DFT results

otherwise H-terminated Si(111), reaction Ga(CH3)3(g) → Ga(CH3)2* + CH3* (dissociative adsorption) at two neighbouring top atoms (bare Si and bare Si), 1.15 nm² cell by r2SCAN+rVV10 -> change in zero-point energy on adsorption, before reaction 0.03 eV, zero-point energy correction to the reaction energy from the separated reactants to the product 0.08 eV
amorphous InGaZnO4 with 6.9 OH groups per square nanometer, reaction O-SnBr3* + H2O → O-SnBr2(OH)* + HBr (co-reactant's ligand exchange; following O-H* + SnBr4 → O-SnBr3* + HBr; the grafted Sn is bonded to two O of the surface), 1.16 nm² cell by r2SCAN+rVV10 (remark: one patch of a glass that a learned potential made) -> change in zero-point energy on adsorption, before reaction 0.12 eV, zero-point energy correction to the reaction energy from the separated reactants to the separated products -0.07 eV
beta-Si3N4 (0001) surface, 6.0 NH2/nm² + 6.0 NH/nm², reaction Hf-N-H* + AlCl3 → Hf-N-AlCl2* + HCl (next cycle's ligand exchange; following N-H* + HfCl4 → N-HfCl3* + HCl and then N-HfCl3* + NH3 → N-HfCl2(NH2)* + HCl and then N-HfCl2(NH2)* + NH3 → N-HfCl(NH2)2* + HCl and then N-HfCl(NH2)2* + NH3 → N-Hf(NH2)3* + HCl; the grafted Hf is bonded to one N and two NH2 of the surface), 1.50 nm² cell by r2SCAN+rVV10 -> change in zero-point energy on adsorption, before reaction 0.03 eV, zero-point energy correction to the reaction energy from the separated reactants to the separated products -0.08 eV
Ge(100)(2×1)-Cl, one Cl atop each dimer atom, etch step (*Ge)2(*GeCl)GeCl + H(g) → (*Ge)2GeHCl + *GeCl• (H• breaking the Ge-Ge dimer bond), 1.28 nm² cell by r2SCAN+rVV10 (remark: the radical is already chemically bound) -> ZPVE correction to the adsorption energy before reaction 0.1 eV
hydroxylated β-Ga2O3(010), with 5.8 terminal OH and 5.8 bridging OH per nm², reaction O-H* + SiMe3(NMe2) → O-SiMe3* + HNMe2 (first ligand exchange), 1.37 nm² cell by r2SCAN+rVV10 -> change in zero-point energy on adsorption, before reaction 0.02 eV, zero-point energy correction to the reaction energy from the separated reactants to the separated products 0.05 eV
α-quartz SiO2(0001) with 9.7 geminal OH groups per nm², etch step (*O)2Si(OH)2 + HI(g) → (*O)2SiI(OH) + H2O(g) (HI replacing OH), 1.44 nm² cell by r2SCAN+rVV10 -> ZPVE correction to the adsorption energy before reaction 0.03 eV, zero-point energy correction to the reaction energy, from separated reactants to separated products 0.05 eV
monoclinic ZrO2(-111) ALD starting surface with 4.5 bridging hydroxyls (OH) per nm², reaction O-H* + ZrCp(NMe2)3 → O-Zr(NMe2)3* + CpH (first ligand exchange), 1.33 nm² cell by r2SCAN+rVV10 (remark: a more strongly bound state lies off this path) -> change in zero-point energy on adsorption, before reaction 0.02 eV
HfO2(-111) (monoclinic phase, bare surface), etch step PF3(g) → F (on 1 Hf) + PF2 (on 2 Hf and 1 O) (PF3 breaking its P-F bond), 1.31 nm² cell by r2SCAN+rVV10 (remark: the path starts from an adduct) -> ZPVE correction to the adsorption energy before reaction 0.03 eV
stepped (0001) surface of 4H-SiC (bilayer step height), all other surface sites capped by H, reaction SiHCl3(g) → SiCl3* + H* (dissociative adsorption) at two neighbouring atoms of a step's edge (bare C and bare C), 2.62 nm² cell by r2SCAN+rVV10 -> change in zero-point energy on adsorption, before reaction 0.01 eV, zero-point energy correction to the reaction energy from the separated reactants to the product 0.13 eV
Cl-terminated Si0.5Ge0.5(100)-(2×1) surface with one Cl per dimer atom, etch step Cl(g) → Cl (on its neighbour Si), with the surface's Ge-Si parted (the first reaction of Cl• near the Ge-Si dimer bond of (*Si)2(*SiCl)GeCl), at a site where one Si atom starts bonded to Cl at 2.04, Ge at 2.38, Ge at 2.39, Ge at 2.46 Å, 1.22 nm² cell by r2SCAN+rVV10 (remark: one random arrangement of the alloy; without the halogen atom's spin-orbit coupling) -> ZPVE correction to the adsorption energy before reaction 0.01 eV
Co(0001) clean surface, reaction EtSH → SEt* + H* (dissociative adsorption), 0.84 nm² cell by r2SCAN+rVV10 -> change in zero-point energy on adsorption, before reaction 0.04 eV, zero-point energy correction to the reaction energy from the separated reactants to the product -0.02 eV
Al2O3(1-102) (α phase, bare surface), etch step HCl(g) → Cl (on 1 Al) + H (on 1 O) (HCl splitting its H-Cl bond, starting over Al and O), 1.22 nm² cell by r2SCAN+rVV10 -> ZPVE correction to the adsorption energy before reaction 0.05 eV, zero-point energy correction to the reaction energy, from separated reactants to product 0.16 eV